Simulation summary

HfTiS₂Se₂ (space group Pm, #6), freestanding sheet, 2L | r2SCAN+rVV10 | IP: 5.9 eV
rock-salt ScS (space group Fm-3m), Mg substituting for Sc, 1 in 16 | PBEsol | ΔE_sub: 1.2 eV
Ga2NP (space group Pmc21), (110) surface, 12.1 Å film | r2SCAN | IP: 5.5 eV
LaRu₂SiP (space group Fmm2, #42) | PBEsol | volume: 17 Å³ per atom
Mg₂V₃O₈ (space group C2/m, #12) | PET-OMat-S (machine-learned potential) | Voigt–Reuss–Hill shear modulus: 46.58 GPa | modulus of elasticity (Hill average): 125.0 GPa | isotropic Poisson ratio (VRH): 0.342 | longitudinal wave velocity of the polycrystalline aggregate: 7.137 km s⁻¹ | speed of sound (shear waves, polycrystal): 3.496 km s⁻¹ | Debye characteristic temperature from elastic data: 525.0 K
Rb₂ScInCl₆ (space group R-3, #148), neutral V_Rb defect, supercell size: 30 atoms | PBEsol | total magnetic moment per cell: 1 μB | largest local spin magnetic moment μ_spin: 0.340 μB
Mg2YAg (space group Cmcm), Ti substituting for Y, 1 in 8 | r2SCAN | ΔE_sub: 1.7 eV
RbFeSe₂ (space group C2/c, #15), Cl_Se defect, 1 out of 16 | r2SCAN+rVV10 | total magnetic moment per cell: 1 μB | largest local spin magnetic moment μ_spin: 3.564 μB
ordered Cs₀.₅Li₀.₅Cl (space group P4/nmm, #129) | HISS | theoretical electronic band gap: 7.0 eV
MgNiSi (space group P4/nmm), (100) surface, 9.6 Å film | WC | density of states within about 0.2 eV of the Fermi energy: 0.574 states/eV per atom
SnGe₄S₄Te (space group R3m, #160) | PBEsol | a: 3.895 Å | c-axis lattice parameter: 49.10 Å | D_calc: 5.137 g/cm^3 | average nearest-neighbor distance: 2.656 Å | minimum nearest-neighbour distance: 2.588 Å
MgPd7Sb2As2 (space group C2/m), (100) surface, 8.1 Å film | r2SCAN | average nearest-neighbor distance: 2.526 Å | vertical distance between the film's topmost and bottommost nuclei: 7.639 Å | minimum nearest-neighbour distance: 2.388 Å
Ni₃CuAl₂(110) (space group P4/mmm, #123), d_slab = 6.1 Å | r2SCAN+rVV10 | density of states within about 0.2 eV of the Fermi energy: 0.435 states/eV per atom
tin sesquiselenide(010) (space group Pnma, #62), d_slab = 6.0 Å | HSE06 (remark: doubtful: the cells may differ in a second way, such as a distortion that only some of them made, so their differences needn't come from the stated change) | theoretical electronic band gap: 2.1 eV
HfPtS₂Se₂ (space group P-3m1, #164), neutral Pt_S defect, supercell size: 24 atoms | HSE06 | theoretical largest spacing between adjacent energy levels near the Fermi level: 1.544 eV | theoretical HOMO-LUMO energy gap ΔEHL: 1.544 eV
Co₃Si(101) (space group I4/mcm, #140), d_slab = 8.0 Å | r2SCAN | magnetization M: 1.1 μ_B/atom